Compound & Space group & System & Theory & Remark & Result \\
\hline
LuMnRh$_{2}$ & No. 47 & - & GGA-PBEsol & - & mass per unit volume 11.42 g/cm3; average nearest-neighbor distance ⟨d$_{NN}$⟩ 2.741 Å; a-axis length 3.334 Å; unit cell dimension b 4.352 Å; unit-cell parameter c 4.368 Å; average Lu-site bond length (12 nearest neighbors) 2.857 Å \\
Mo$_{5}$Ag$_{3}$ & No. 12 & - & GGA-PBEsol & - & ΔH$_{f}$ 0.50 eV atom⁻¹ \\
Hf5C4O & Immm & - & DFT-LDA & - & mean atomic volume 11.9 Å3/atom \\
TiNi$_{6}$Pb & No. 123 & - & WC & - & mean atomic volume 12.3 Å3/atom \\
MgZr3Ir2NiZn2 & Amm2 & - & r²SCAN & - & ΔH$_{f}$ -0.62 eV atom⁻¹ \\
SnO2 & Fd-3m & +4.5% shear strain between [110] and [001] & GGA-PBEsol & doubtful & directional harmonic mean hole mass ⟨1/m$_{h}$*⟩⁻¹ 3.092 mₑ \\
CoCu$_{7}$ & No. 187 & using the Cu$_{7}$Ag cell parameters & r²SCAN & - & magnetization M 0.22 μB/atom \\
AgZnSbO4 & I-4 & - & SevenNet-0 (machine-learned potential) & - & mean atomic volume 17.1 Å3/atom \\
In$_{2}$ScPd$_{3}$ & No. 123 & - & BLYP & - & mean density of states in a window of roughly ±0.2 eV centred on E$_{F}$ 0.462 states/eV per atom \\
Ba3GeSe4 & P4/mmm & - & HSE & - & calculated lowest direct band-gap energy E$_{dir}$ 1.765 eV; median photon energy hν for optical transitions 4.401 eV \\
ZrTa$_{2}$Fe$_{3}$ & No. 123 & - & GGA-PBEsol & - & elastic constant C$_{13}$ 156.2 GPa; elastic constant C$_{33}$ 284.0 GPa; elastic constant C$_{44}$ 55.94 GPa; max. atomic spin moment m$_{s}$ 0.888 Bohr magnetons; Voigt-Reuss-Hill Poisson ratio ν$_{VRH}$ 0.358; isotropic aggregate V$_{P}$ 4.959 km s⁻¹ \\
Au$_{6}$InGe & No. 139 & - & vdW-DF-cx & doubtful: it includes the strain energy of another functional's geometry & ΔH$_{f}$ -0.03 eV atom⁻¹ \\
SiTe$_{2}$ (silicon ditelluride) & No. 14 & - & vdW-DF2 & doubtful: it includes the strain energy of another functional's geometry & ΔH$_{f}$ 0.05 eV atom⁻¹ \\
CsLaSn$_{2}$O$_{6}$ & No. 123 & uniaxial strain ∥ [001]: -1% & GGA-PBEsol & - & mean atomic volume 13.8 Å3/atom \\
AuCl$_{3}$ (gold(III) chloride) & No. 14 & external pressure of 8 GPa & rev-vdW-DF2 & - & directional harmonic mean hole mass ⟨1/m$_{h}$*⟩⁻¹ 0.992 mₑ \\
TaWTi2C4 & C2/m & - & r²SCAN & - & ΔH$_{f}$ -0.75 eV atom⁻¹ \\
Mn$_{5}$Pd & No. 38 & - & RPA@r2SCAN & - & ΔH$_{f}$ 0.07 eV atom⁻¹ \\
Bi$_{2}$Sb$_{2}$Se$_{3}$Te$_{3}$ & No. 6 & - & r2SCAN+rVV10 & - & calculated bandgap 0.00 eV \\
Nb$_{2}$V$_{2}$Pt & No. 8 & - & r²SCAN & - & mean density of states in a window of roughly ±0.4 eV centred on E$_{F}$ 1.086 states/eV per atom; energy difference ΔE with respect to the P2/m ordered configuration -18.56 meV atom⁻¹ \\
Co5Ti6 & Immm & - & PET-OMat-S (machine-learned potential) & - & Hill-averaged shear modulus G$_{H}$ 48.53 GPa; Hill-averaged Young's modulus 131.4 GPa; Voigt-Reuss-Hill Poisson ratio ν$_{VRH}$ 0.354; isotropic aggregate V$_{P}$ 5.827 km s⁻¹; transverse wave speed c$_{T}$ in a polycrystalline solid 2.770 km s⁻¹; θ$_{D}$ from elastic constants 385.9 K \\
NiCu6 & R-3 & - & GGA-PBEsol & - & mean atomic volume 11.1 Å3/atom \\
Cd2Hg3S5 & R3m & -2.4% uniaxial strain along [1-100] & HSE & - & mean atomic volume 25.7 Å3/atom \\
Sn$_{2}$BO$_{3}$Br & No. 150 & - & WC & doubtful: it includes the strain energy of another functional's geometry & ΔH$_{f}$ -1.64 eV atom⁻¹ \\
In$_{3}$AuAl$_{3}$Ge$_{2}$ & No. 189 & - & GGA-PBEsol & - & bulk elastic modulus 73 GPa \\